Computed values

We ran rev-vdW-DF2 on the band of the rock of CH2 bonded to two C (mixed with the rock of CH2 bonded to C and N; the higher in wavenumber of 2 such; 2 modes per cell) at the reacting site after the step O-H* + SiMe3(NC4H8) → O-SiMe2(NC4H8)* + CH4 on amorphous SiO2 with 4.1 OH per nm² (1.5 nm² cell) (remark: such values missed their lab check in r2SCAN+rVV10; one small patch, and a learned potential made the glass; the product may have lower forms) and found that its mean harmonic wavenumber weighted by IR intensity is 832 cm⁻¹.

When Hf on La's site next to N on O's site in hexagonal La2O3 [P-3m1] (charge +3, at a 4-fold site of O, C1 symmetry, further mode above the host's phonon bands: the only one, largest on an O with 1 Hf, 3 La and 5 O as neighbours) is calculated with r2SCAN, the wave number within the harmonic approximation is 615 cm⁻¹.